{"compound": "bilayer of GaSe-type GaInSe2 (Se-In-Ga-Se from the bottom) on GaSe-type GaInSe2 (Se-Ga-In-Se from the bottom) with its upper layer shifted 1/6 of the cell's long diagonal from AbbA AbbA stacking", "system": "sites lettered from the bottom, anions in capitals, AbbA BccB is at 1/3", "method": "r²SCAN+rVV10", "remark": "not checked against measurements", "relative energy with respect to AbbA BccB stacking [meV per unit cell]": 44.56, "perpendicular distance between facing atomic planes of neighbouring layers [Å]": 3.565, "change in electrostatic potential from the bottom vacuum to the top vacuum [mV]": 0.2}
{"compound": "parallel-stacked bilayer GaSe (AbbA AbbA)", "system": "anion sites in capitals, lowest plane first, at a biaxial strain of -2%", "method": "r²SCAN+rVV10", "remark": "not checked against measurements", "relative energy with respect to AbbA BccB stacking [meV per unit cell]": 60.78, "perpendicular distance between facing atomic planes of neighbouring layers [Å]": 3.945}
{"compound": "bilayer of GaSe-type GaInS2 (S-Ga-In-S from the bottom) on GaSe in AbbA AbbA stacking", "system": "site letters run upward, cations lowercase and anions uppercase, layers constrained to equal in-plane lattice constants", "method": "r²SCAN+rVV10", "remark": "not checked against measurements", "relative energy with respect to AbbA BccB stacking [meV per unit cell]": 70.90, "perpendicular distance between facing atomic planes of neighbouring layers [Å]": 3.906, "change in electrostatic potential from the bottom vacuum to the top vacuum [mV]": -362.6}
{"compound": "bilayer of GaSe-type Ga2SSe (Se-Ga-Ga-S from the bottom) on GaS in AbbA AbbA stacking", "system": "site letters run upward, cations lowercase and anions uppercase, layers constrained to equal in-plane lattice constants", "method": "rev-vdW-DF2", "remark": "not checked against measurements; sensitive to the choice of valence shells", "relative energy with respect to AbbA BccB stacking [meV per unit cell]": 59.20, "perpendicular distance between facing atomic planes of neighbouring layers [Å]": 3.801}
{"compound": "bilayer of GaSe-type Ga2SeTe (Se-Ga-Ga-Te from the bottom) in AbbA CaaC stacking", "system": "stacking listed bottom to top, anions in uppercase", "method": "HSE06-D3(BJ) on r²SCAN+rVV10 geometries", "remark": "not checked against measurements; sensitive to the layer spacing, which this method didn't relax", "relative energy with respect to AbbA BccB stacking [meV per unit cell]": 8.45}
{"compound": "parallel bilayer of GaSe-type AlSe on GaSe in AbbA AbbA stacking", "system": "site letters run upward, cations lowercase and anions uppercase, layers constrained to equal in-plane lattice constants", "method": "r²SCAN+rVV10", "remark": "not checked against measurements", "relative energy with respect to AbbA BccB stacking [meV per unit cell]": 62.72, "perpendicular distance between facing atomic planes of neighbouring layers [Å]": 3.971, "change in electrostatic potential from the bottom vacuum to the top vacuum [mV]": 13.1}
{"compound": "parallel-stacked bilayer GaS (AbbA AbbA)", "system": "anion sites in capitals, lowest plane first, at a biaxial strain of +4%", "method": "r²SCAN+rVV10", "remark": "not checked against measurements", "relative energy with respect to AbbA BccB stacking [meV per unit cell]": 75.76, "perpendicular distance between facing atomic planes of neighbouring layers [Å]": 3.863}